{"compound": "M-type YTaO4", "method": "PBEsol", "frequency of the lowest Γ-point optical mode (negative values denote imaginary frequencies) [cm⁻¹]": 115.5, "one-third of the trace of the high-frequency dielectric tensor": 4.700, "zero-frequency electronic refractive index (directional average)": 2.168}
{"compound": "Ag2Zn2TeO6", "space_group": "C2/m", "system": "at 16 GPa", "method": "MACE-MPA-0+D3(BJ) (machine-learned potential)", "frequency of the lowest Γ-point optical mode (negative values denote imaginary frequencies) [cm⁻¹]": 49.89}
{"compound": "BaSrTe2", "space_group": "P4/mmm", "method": "PBEsol", "frequency of the lowest Γ-point optical mode (negative values denote imaginary frequencies) [cm⁻¹]": 43.03, "one-third of the trace of the high-frequency dielectric tensor": 6.275, "orientation-averaged phonon thermal conductivity at 300 K [W m-1 K-1]": 5.649, "lattice thermal conductivity perpendicular to the c axis at 300 K [W m-1 K-1]": 5.895, "κ_L along the c axis at 300 K [W m-1 K-1]": 5.157, "κ_l,avg (300 K, no isotope scattering) [W m-1 K-1]": 5.764}
{"compound": "Sc2C", "space_group": "P-3m1", "system": "+0.5% (0001) biaxial strain", "method": "r2SCAN", "frequency of the lowest Γ-point optical mode (negative values denote imaginary frequencies) [cm⁻¹]": 202.4}
{"compound": "OsNi5", "space_group": "Cmmm", "method": "MACE-MPA-0 (machine-learned potential)", "frequency of the lowest Γ-point optical mode (negative values denote imaginary frequencies) [cm⁻¹]": 141.2}
{"compound": "TaVWRu", "space_group": "P4mm", "system": "-4.5% [110] uniaxial strain, lateral dimensions fixed", "method": "HSE06", "frequency of the lowest Γ-point optical mode (negative values denote imaginary frequencies) [cm⁻¹]": 114.1}
{"compound": "CuCd2GaO4", "space_group": "I-42m", "method": "MACE-MPA-0 (machine-learned potential)", "frequency of the lowest Γ-point optical mode (negative values denote imaginary frequencies) [cm⁻¹]": -45.77}
{"compound": "CdMg3STe3", "space_group": "R3m", "method": "PBEsol", "frequency of the lowest Γ-point optical mode (negative values denote imaginary frequencies) [cm⁻¹]": 46.10, "one-third of the trace of the high-frequency dielectric tensor": 5.986, "zero-frequency electronic refractive index (directional average)": 2.447}
{"compound": "Ga4Se3S5", "space_group": "P1", "system": "-1.2% (001) biaxial strain", "method": "PBEsol", "frequency of the lowest Γ-point optical mode (negative values denote imaginary frequencies) [cm⁻¹]": 51.14}
{"compound": "In3Al3Sb2As4", "space_group": "P3m1", "system": "under an applied pressure of 3 GPa", "method": "PET-OMAD-S+D3(BJ) (machine-learned potential)", "frequency of the lowest Γ-point optical mode (negative values denote imaginary frequencies) [cm⁻¹]": 24.18}
{"compound": "SnGe6Si", "space_group": "P3m1", "method": "LDA", "frequency of the lowest Γ-point optical mode (negative values denote imaginary frequencies) [cm⁻¹]": 45.18}
{"compound": "LiAlSe2", "space_group": "I4/mcm", "method": "PBEsol", "frequency of the lowest Γ-point optical mode (negative values denote imaginary frequencies) [cm⁻¹]": -108.0, "one-third of the trace of the high-frequency dielectric tensor": 6.855, "zero-frequency electronic refractive index (directional average)": 2.618, "n_e − n_o": 0.196}
{"compound": "Ag2In2SeS3", "space_group": "C2", "system": "+0.5% biaxial strain in the (001) plane", "method": "PBEsol", "frequency of the lowest Γ-point optical mode (negative values denote imaginary frequencies) [cm⁻¹]": 29.11}
{"compound": "BaIrGe", "space_group": "P4/nmm", "system": "+3% (001) biaxial strain", "method": "HSE06", "remark": "doubtful: it relaxed to a cell whose proportions differ from the given one's by over 8%", "frequency of the lowest Γ-point optical mode (negative values denote imaginary frequencies) [cm⁻¹]": 64.66}
{"compound": "ZrSnSe2Te2", "space_group": "C2/m", "method": "PBEsol", "frequency of the lowest Γ-point optical mode (negative values denote imaginary frequencies) [cm⁻¹]": 27.09}
{"compound": "CuAuSn", "space_group": "I4mm", "method": "HISS", "frequency of the lowest Γ-point optical mode (negative values denote imaginary frequencies) [cm⁻¹]": 77.06}
{"compound": "Li2TeIBr5", "space_group": "Cm", "system": "+2% axial strain in the [100] direction", "method": "r2SCAN+D3(BJ)", "frequency of the lowest Γ-point optical mode (negative values denote imaginary frequencies) [cm⁻¹]": 57.86}
{"compound": "Sr2CoO3", "space_group": "Immm", "system": "with the lattice vectors of Ca2CoO3", "method": "rigid-ion Morse (force field)", "remark": "doubtful: it relaxed to a cell whose proportions differ from the given one's by over 8%", "frequency of the lowest Γ-point optical mode (negative values denote imaginary frequencies) [cm⁻¹]": 62.10}
{"compound": "AlNbO4", "space_group": "Pnc2", "system": "+1.6% axial strain in the [100] direction", "method": "HSE06", "frequency of the lowest Γ-point optical mode (negative values denote imaginary frequencies) [cm⁻¹]": 148.3}
{"compound": "Sn2HfS2Se4", "space_group": "P3m1", "method": "PET-OMAD-S+D3(BJ) (machine-learned potential)", "frequency of the lowest Γ-point optical mode (negative values denote imaginary frequencies) [cm⁻¹]": 24.32}
{"compound": "AlPSSe3", "space_group": "P1", "method": "r2SCAN", "frequency of the lowest Γ-point optical mode (negative values denote imaginary frequencies) [cm⁻¹]": 63.60, "one-third of the trace of the high-frequency dielectric tensor": 5.548, "zero-frequency electronic refractive index (directional average)": 2.356}
{"compound": "PdTe2", "space_group": "Pnnm", "system": "with the lattice vectors of NiTe2", "method": "r2SCAN", "frequency of the lowest Γ-point optical mode (negative values denote imaginary frequencies) [cm⁻¹]": 14.13}
{"compound": "chalcopyrite MgSiP2", "space_group": "I-42d", "system": "+2% uniaxial strain along [110], other dimensions held", "method": "PBEsol", "frequency of the lowest Γ-point optical mode (negative values denote imaginary frequencies) [cm⁻¹]": 118.6}
{"compound": "Mg2ZnCdSe4", "space_group": "I-4", "method": "vdW-DF-C09", "frequency of the lowest Γ-point optical mode (negative values denote imaginary frequencies) [cm⁻¹]": 51.09}
{"compound": "Au2HgGeTe4", "space_group": "I-42m", "method": "PBEsol", "frequency of the lowest Γ-point optical mode (negative values denote imaginary frequencies) [cm⁻¹]": 18.65}
{"compound": "tetragonal BaO2", "space_group": "I4/mmm", "system": "+1.2% shear strain between [001] and [110]", "method": "PBEsol", "frequency of the lowest Γ-point optical mode (negative values denote imaginary frequencies) [cm⁻¹]": 161.4, "one-third of the trace of the high-frequency dielectric tensor": 3.675, "zero-frequency electronic refractive index (directional average)": 1.917, "expt.": "unstrained BaO2 (I4/mmm): refractive index = 1.85 (at 589 nm, greatest principal value)"}
{"compound": "3R-ZnIn2S4", "method": "HSE06+D3", "frequency of the lowest Γ-point optical mode (negative values denote imaginary frequencies) [cm⁻¹]": 34.65}
{"compound": "CoFBr", "space_group": "P21/m", "method": "rVV10", "frequency of the lowest Γ-point optical mode (negative values denote imaginary frequencies) [cm⁻¹]": 86.08}
{"compound": "Mg4ScAg", "space_group": "P4/mmm", "method": "PET-MAD-S 1.6 (machine-learned potential)", "frequency of the lowest Γ-point optical mode (negative values denote imaginary frequencies) [cm⁻¹]": 82.27}
{"compound": "Ru2ZrN", "space_group": "Cmmm", "method": "PBEsol", "frequency of the lowest Γ-point optical mode (negative values denote imaginary frequencies) [cm⁻¹]": 145.9}
{"compound": "SrCaMgTe3", "space_group": "C2/c", "method": "CAM-B3LYP", "frequency of the lowest Γ-point optical mode (negative values denote imaginary frequencies) [cm⁻¹]": -110.4}
{"compound": "AlB2-type ZrB2", "space_group": "P6/mmm", "system": "-2.4% uniaxial strain along [1-100]", "method": "r2SCAN", "frequency of the lowest Γ-point optical mode (negative values denote imaginary frequencies) [cm⁻¹]": 448.7}